{"formula": "Zr5ZnSb9", "sg": "P4/n", "xc": "r2SCAN meta-GGA", "electrons per atom (filled shells, Sb 5p)": 3.5, "band centre from the Fermi level (filled shells, Sb 5p) [eV]": -3.09}
{"formula": "Sr2Ag2US6", "sg": "C2/m", "xc": "r2SCAN+rVV10", "electrons per atom (filled shells, Ag 4d)": 9.8, "band centre from the valence band top (filled shells, Ag 4d) [eV]": -3.66, "electrons per atom (filled shells, U 6d)": 2.9, "electrons per atom (filled shells, U 5f)": 2.8, "band centre from the valence band top (filled shells, U 5f) [eV]": -1.61, "electrons per atom (filled shells, S 3p)": 4.8}
{"formula": "Mn4GeSe8", "sg": "F-43m, no. 216", "xc": "r2SCAN meta-GGA", "electrons per atom (filled shells, Mn 3d)": 5.3, "band centre from the Fermi level (filled shells, Mn 3d) [eV]": -3.67, "electrons per atom (filled shells, Ge 4s)": 1.5, "band centre from the Fermi level (filled shells, Ge 4s) [eV]": -9.20, "electrons per atom (filled shells, Ge 4p)": 2.1, "electrons per atom (filled shells, Se 4p)": 4.6}
{"formula": "Sc5RuAu4", "sg": "P4/mmm, no. 123", "xc": "r2SCAN meta-GGA", "electrons per atom (filled shells, Sc 3d)": 1.9, "band centre from the Fermi level (filled shells, Sc 3d) [eV]": -2.36, "electrons per atom (filled shells, Ru 4d)": 7.5, "band centre from the Fermi level (filled shells, Ru 4d) [eV]": -2.06, "electrons per atom (filled shells, Au 5d)": 9.6, "band centre from the Fermi level (filled shells, Au 5d) [eV]": -5.25}
{"formula": "Sc2MgRh4Ga", "sg": "R-3m, no. 166", "xc": "r2SCAN meta-GGA", "electrons per atom (filled shells, Sc 3d)": 1.8, "band centre from the Fermi level (filled shells, Sc 3d) [eV]": -2.52, "electrons per atom (filled shells, Rh 4d)": 8.5, "band centre from the Fermi level (filled shells, Rh 4d) [eV]": -2.37, "electrons per atom (filled shells, Ga 4s)": 1.2, "band centre from the Fermi level (filled shells, Ga 4s) [eV]": -6.97}
{"formula": "Cd2AlTaO6", "sg": "P21/c", "xc": "r2SCAN meta-GGA", "electrons per atom (filled shells, Cd 4d)": 9.9, "band centre from the valence band top (filled shells, Cd 4d) [eV]": -6.55, "electrons per atom (filled shells, Al 3p)": 0.7, "band centre from the valence band top (filled shells, Al 3p) [eV]": -4.13, "electrons per atom (filled shells, Ta 5d)": 2.4, "band centre from the valence band top (filled shells, Ta 5d) [eV]": -3.97}
{"formula": "Sc3RuRh2Ga3", "sg": "P-62m, no. 189", "xc": "r2SCAN meta-GGA", "electrons per atom (filled shells, Ga 4s)": 1.2, "band centre from the Fermi level (filled shells, Ga 4s) [eV]": -6.75, "electrons per atom (filled shells, Ga 4p)": 2.2, "band centre from the Fermi level (filled shells, Ga 4p) [eV]": -2.85}
{"formula": "SrAu2Sn2", "sg": "C2/m, no. 12", "xc": "r2SCAN meta-GGA", "electrons per atom (filled shells, Au 5d)": 9.7, "band centre from the Fermi level (filled shells, Au 5d) [eV]": -4.93, "electrons per atom (filled shells, Sn 5s)": 1.6, "band centre from the Fermi level (filled shells, Sn 5s) [eV]": -7.52, "electrons per atom (filled shells, Sn 5p)": 3.2, "band centre from the Fermi level (filled shells, Sn 5p) [eV]": -3.03}
{"formula": "NdMg2Ag", "sg": "Fm-3m, no. 225", "xc": "r2SCAN meta-GGA", "electrons per atom (filled shells, Nd 5d)": 3.4, "band centre from the Fermi level (filled shells, Nd 5d) [eV]": -1.30, "electrons per atom (filled shells, Ag 4d)": 9.8, "band centre from the Fermi level (filled shells, Ag 4d) [eV]": -4.59}
{"formula": "LaZn2GaGe", "sg": "Imm2, no. 44", "xc": "r2SCAN meta-GGA", "electrons per atom (filled shells, La 5d)": 2.4, "band centre from the Fermi level (filled shells, La 5d) [eV]": -2.76, "electrons per atom (filled shells, La 4f)": 0.2, "band centre from the Fermi level (filled shells, La 4f) [eV]": -1.68, "electrons per atom (filled shells, Zn 3d)": 9.9, "band centre from the Fermi level (filled shells, Zn 3d) [eV]": -7.87}
{"formula": "Ra2InO3Br", "sg": "P4/nmm", "xc": "r2SCAN meta-GGA", "electrons per atom (filled shells, In 5s)": 0.6, "band centre from the valence band top (filled shells, In 5s) [eV]": -4.66, "electrons per atom (filled shells, In 5p)": 0.8, "band centre from the valence band top (filled shells, In 5p) [eV]": -2.61, "electrons per atom (filled shells, O 2p)": 5.2, "band centre from the valence band top (filled shells, O 2p) [eV]": -1.19}
{"formula": "Sr2BiFeO6", "sg": "I4/m", "xc": "r2SCAN+U", "electrons per atom (filled shells, O 2p)": 5.2, "band centre from the valence band top (filled shells, O 2p) [eV]": -2.45}
{"formula": "CuAuSb3", "sg": "P-6c2, no. 188", "xc": "r2SCAN meta-GGA", "electrons per atom (filled shells, Sb 5p)": 3.3, "band centre from the Fermi level (filled shells, Sb 5p) [eV]": -3.35}
{"formula": "Nb2Ir2InSb", "sg": "I-42d, no. 122", "xc": "r2SCAN meta-GGA", "electrons per atom (filled shells, In 5p)": 2.4, "band centre from the valence band top (filled shells, In 5p) [eV]": -2.51, "electrons per atom (filled shells, Sb 5s)": 1.5, "band centre from the valence band top (filled shells, Sb 5s) [eV]": -10.52, "electrons per atom (filled shells, Sb 5p)": 3.4, "band centre from the valence band top (filled shells, Sb 5p) [eV]": -4.08}
{"formula": "Pd15PtBi4", "sg": "P4/mmm, no. 123", "xc": "r2SCAN meta-GGA", "electrons per atom (filled shells, Pd 4d)": 9.3, "band centre from the Fermi level (filled shells, Pd 4d) [eV]": -2.76, "electrons per atom (filled shells, Pt 5d)": 9.1, "band centre from the Fermi level (filled shells, Pt 5d) [eV]": -2.36, "electrons per atom (filled shells, Bi 6s)": 1.7, "band centre from the Fermi level (filled shells, Bi 6s) [eV]": -11.46}
{"formula": "SrLa3Ti4O12", "sg": "P1, no. 1", "xc": "r2SCAN+U", "electrons per atom (filled shells, O 2p)": 4.9, "band centre from the valence band top (filled shells, O 2p) [eV]": -4.84}
{"formula": "NiB4", "sg": "Cm, no. 8", "xc": "r2SCAN meta-GGA", "electrons per atom (filled shells, Ni 3d)": 8.7, "band centre from the Fermi level (filled shells, Ni 3d) [eV]": -2.37, "electrons per atom (filled shells, B 2p)": 2.5, "band centre from the Fermi level (filled shells, B 2p) [eV]": -6.31}
{"formula": "YbZr2F11", "sg": "Ibam, no. 72", "xc": "r2SCAN meta-GGA", "electrons per atom (filled shells, F 2p)": 5.5, "band centre from the valence band top (filled shells, F 2p) [eV]": -2.76}
{"formula": "Y4Ni3Si", "sg": "Pmm2, no. 25", "xc": "r2SCAN meta-GGA", "electrons per atom (filled shells, Y 4d)": 2.1, "band centre from the Fermi level (filled shells, Y 4d) [eV]": -1.97, "electrons per atom (filled shells, Ni 3d)": 8.9, "band centre from the Fermi level (filled shells, Ni 3d) [eV]": -1.91, "electrons per atom (filled shells, Si 3p)": 3.2, "band centre from the Fermi level (filled shells, Si 3p) [eV]": -2.41}
{"formula": "Zr2Ta3Ge4", "sg": "P21/c", "xc": "r2SCAN meta-GGA", "electrons per atom (filled shells, Zr 4d)": 3.1, "band centre from the Fermi level (filled shells, Zr 4d) [eV]": -2.75, "electrons per atom (filled shells, Ta 5d)": 4.2, "band centre from the Fermi level (filled shells, Ta 5d) [eV]": -2.98, "electrons per atom (filled shells, Ge 4s)": 1.3, "band centre from the Fermi level (filled shells, Ge 4s) [eV]": -10.07}
{"formula": "C2H14F4O5SZr", "sg": "P-1, no. 2", "xc": "r2SCAN+rVV10", "electrons per atom (filled shells, O 2p)": 5.0, "band centre from the valence band top (filled shells, O 2p) [eV]": -3.78, "electrons per atom (filled shells, S 3p)": 2.6, "band centre from the valence band top (filled shells, S 3p) [eV]": -3.96, "electrons per atom (filled shells, F 2p)": 5.6, "band centre from the valence band top (filled shells, F 2p) [eV]": -3.25}
{"formula": "Mg6Au5Ge", "sg": "Cmmm, no. 65", "xc": "r2SCAN meta-GGA", "electrons per atom (filled shells, Au 5d)": 9.8, "band centre from the Fermi level (filled shells, Au 5d) [eV]": -5.10, "electrons per atom (filled shells, Ge 4s)": 1.8, "band centre from the Fermi level (filled shells, Ge 4s) [eV]": -8.53, "electrons per atom (filled shells, Ge 4p)": 3.9, "band centre from the Fermi level (filled shells, Ge 4p) [eV]": -3.06}
{"formula": "BaPtBiAs", "sg": "Cmcm", "xc": "r2SCAN+rVV10", "electrons per atom (filled shells, Ba 5p)": 6.0, "band centre from the Fermi level (filled shells, Ba 5p) [eV]": -13.81, "electrons per atom (filled shells, Pt 5d)": 9.0, "band centre from the Fermi level (filled shells, Pt 5d) [eV]": -3.61, "electrons per atom (filled shells, Bi 6s)": 1.8, "band centre from the Fermi level (filled shells, Bi 6s) [eV]": -11.05}
{"formula": "BaMgGaGe2", "sg": "I-4m2, no. 119", "xc": "r2SCAN meta-GGA", "electrons per atom (filled shells, Ba 5p)": 6.0, "band centre from the Fermi level (filled shells, Ba 5p) [eV]": -13.70, "electrons per atom (filled shells, Ga 4s)": 1.2, "band centre from the Fermi level (filled shells, Ga 4s) [eV]": -6.59, "electrons per atom (filled shells, Ga 4p)": 2.3, "band centre from the Fermi level (filled shells, Ga 4p) [eV]": -3.70}
{"formula": "V4AlGeC2", "sg": "P-6m2, no. 187", "xc": "r2SCAN meta-GGA", "electrons per atom (filled shells, V 3d)": 3.9, "band centre from the Fermi level (filled shells, V 3d) [eV]": -2.71, "electrons per atom (filled shells, Al 3p)": 2.3, "band centre from the Fermi level (filled shells, Al 3p) [eV]": -3.36, "electrons per atom (filled shells, Ge 4s)": 1.4, "band centre from the Fermi level (filled shells, Ge 4s) [eV]": -9.31}
{"formula": "Y2ScRu5B2", "sg": "P4/mbm, no. 127", "xc": "r2SCAN meta-GGA", "electrons per atom (filled shells, B 2p)": 2.3, "band centre from the Fermi level (filled shells, B 2p) [eV]": -3.60}
{"formula": "Cs2H2Po", "sg": "C2/c, no. 15", "xc": "r2SCAN+rVV10", "electrons per atom (filled shells, Cs 5p)": 6.0, "band centre from the valence band top (filled shells, Cs 5p) [eV]": -8.71, "electrons per atom (filled shells, H 1s)": 1.0, "band centre from the valence band top (filled shells, H 1s) [eV]": -7.33, "electrons per atom (filled shells, Po 6p)": 5.4, "band centre from the valence band top (filled shells, Po 6p) [eV]": -0.28}
{"formula": "Ce2TcNi3Si4", "sg": "P-4m2, no. 115", "xc": "r2SCAN meta-GGA", "electrons per atom (filled shells, Ce 5d)": 2.5, "band centre from the Fermi level (filled shells, Ce 5d) [eV]": -2.94, "electrons per atom (filled shells, Ce 4f)": 1.1, "band centre from the Fermi level (filled shells, Ce 4f) [eV]": -0.68, "electrons per atom (filled shells, Tc 4d)": 6.4, "band centre from the Fermi level (filled shells, Tc 4d) [eV]": -2.25}
{"formula": "CsRbV2Cl8", "sg": "R-3", "xc": "r2SCAN+U+rVV10", "electrons per atom (filled shells, Cl 3p)": 5.5, "band centre from the valence band top (filled shells, Cl 3p) [eV]": -2.76}
{"formula": "La2Rh6Sb", "sg": "C2/m, no. 12", "xc": "r2SCAN meta-GGA", "electrons per atom (filled shells, La 5d)": 2.1, "band centre from the Fermi level (filled shells, La 5d) [eV]": -2.55, "electrons per atom (filled shells, La 4f)": 0.2, "band centre from the Fermi level (filled shells, La 4f) [eV]": -1.72, "electrons per atom (filled shells, Rh 4d)": 8.3, "band centre from the Fermi level (filled shells, Rh 4d) [eV]": -2.36}
{"formula": "Mn2FeAs2", "sg": "Ibam, no. 72", "xc": "r2SCAN meta-GGA", "electrons per atom (filled shells, As 4p)": 4.2, "band centre from the Fermi level (filled shells, As 4p) [eV]": -3.69}
{"formula": "NaTlCeS3", "sg": "P21/m, no. 11", "xc": "r2SCAN+rVV10", "electrons per atom (filled shells, S 3p)": 4.6, "band centre from the valence band top (filled shells, S 3p) [eV]": -1.85}